r2SCAN+rVV10 run on PdSe6Br2 [P-1] finished: average net Bader charge per Pd atom = 0.36 e, average net Bader charge per Se atom = 0.08 e, average net Bader charge per Br atom = -0.41 e
r2SCAN run on ZrAuZn [P-6m2] finished: average net Bader charge per Zr atom = 1.45 e, average net Bader charge per Au atom = -1.29 e, average net Bader charge per Zn atom = -0.16 e
r2SCAN run on TiVPd [P4/nmm] finished: average net Bader charge per Ti atom = 1.23 e, average net Bader charge per V atom = -0.22 e, average net Bader charge per Pd atom = -1.01 e
r2SCAN run on BaNiScS₃ [P-1] finished: average net Bader charge per Ba atom = 1.46 e, average net Bader charge per Ni atom = 0.42 e, average net Bader charge per Sc atom = 1.86 e, average net Bader charge per S atom = -1.25 e
r2SCAN+U run on MnCr3O8 [Cmc21] finished: average net Bader charge per Mn atom = 2.02 e, average net Bader charge per Cr atom = 2.05 e, average net Bader charge per O atom = -1.02 e
r2SCAN+rVV10 run on RbK₂SeF [P4/mmm] finished: average net Bader charge per Rb atom = 0.79 e, average net Bader charge per K atom = 0.82 e, average net Bader charge per Se atom = -1.55 e, average net Bader charge per F atom = -0.87 e
r2SCAN run on MnPd8Sn2 [Immm] finished: average net Bader charge per Mn atom = 0.95 e, average net Bader charge per Pd atom = -0.33 e, average net Bader charge per Sn atom = 0.84 e
r2SCAN run on Ti3CoZn [P21/m] finished: average net Bader charge per Ti atom = 0.89 e, average net Bader charge per Co atom = -1.73 e, average net Bader charge per Zn atom = -0.94 e
r2SCAN+U run on Ca₂MnGaO₅ [Ima2] finished: average net Bader charge per Ca atom = 1.60 e, average net Bader charge per Mn atom = 1.80 e, average net Bader charge per Ga atom = 1.87 e, average net Bader charge per O atom = -1.37 e
r2SCAN run on TiCrC [P-62m] finished: average net Bader charge per Ti atom = 1.40 e, average net Bader charge per Cr atom = 0.41 e, average net Bader charge per C atom = -1.80 e
r2SCAN run on YPd₃In₂ [Pnma] finished: average net Bader charge per Y atom = 1.77 e, average net Bader charge per Pd atom = -0.83 e, average net Bader charge per In atom = 0.36 e
r2SCAN run on TiNiPt₂ [P4/mmm] finished: average net Bader charge per Ti atom = 1.64 e, average net Bader charge per Ni atom = 0.04 e, average net Bader charge per Pt atom = -0.84 e
r2SCAN run on CaRuZn₃ [Cmcm] finished: average net Bader charge per Ca atom = 1.36 e, average net Bader charge per Ru atom = -0.74 e, average net Bader charge per Zn atom = -0.20 e
r2SCAN+rVV10 run on SrGe₂S₅ [Fd-3m] finished: average net Bader charge per Sr atom = 1.63 e, average net Bader charge per Ge atom = 1.45 e, average net Bader charge per S atom = -0.91 e
r2SCAN run on Cs3Cr2O8H [C2/m] finished: average net Bader charge per Cs atom = 0.91 e, average net Bader charge per Cr atom = 2.17 e, average net Bader charge per O atom = -0.96 e, average net Bader charge per H atom = 0.63 e
r2SCAN+U run on CsNa₂NpI₈ [P2/m] finished: average net Bader charge per Cs atom = 0.85 e, average net Bader charge per Na atom = 0.88 e, average net Bader charge per Np atom = 1.96 e, average net Bader charge per I atom = -0.57 e
r2SCAN run on Mn₂VGe [Fm-3m] finished: average net Bader charge per Mn atom = 0.19 e, average net Bader charge per V atom = 0.61 e, average net Bader charge per Ge atom = -0.99 e
r2SCAN run on Ba₆EuCl₂F₁₂ [P-6] finished: average net Bader charge per Ba atom = 1.69 e, average net Bader charge per Eu atom = 1.70 e, average net Bader charge per Cl atom = -0.82 e, average net Bader charge per F atom = -0.85 e
r2SCAN run on Ba₃Ag₂Sn₂ [C2/m] finished: average net Bader charge per Ba atom = 1.23 e, average net Bader charge per Ag atom = -0.66 e, average net Bader charge per Sn atom = -1.18 e
r2SCAN run on SrCaAu [Pnma] finished: average net Bader charge per Sr atom = 1.24 e, average net Bader charge per Ca atom = 1.22 e, average net Bader charge per Au atom = -2.46 e
r2SCAN run on MgTa₃S₆ [P6₃22] finished: average net Bader charge per Mg atom = 1.71 e, average net Bader charge per Ta atom = 1.71 e, average net Bader charge per S atom = -1.14 e
r2SCAN run on HfGa [I4₁/amd] finished: average net Bader charge per Hf atom = 1.36 e, average net Bader charge per Ga atom = -1.36 e
r2SCAN run on Ba₂Pd₆GeSb [C2/m] finished: average net Bader charge per Ba atom = 1.35 e, average net Bader charge per Pd atom = -0.48 e, average net Bader charge per Ge atom = 0.20 e, average net Bader charge per Sb atom = -0.04 e
r2SCAN run on MgCuSn [F-43m] finished: average net Bader charge per Mg atom = 1.58 e, average net Bader charge per Cu atom = -1.04 e, average net Bader charge per Sn atom = -0.54 e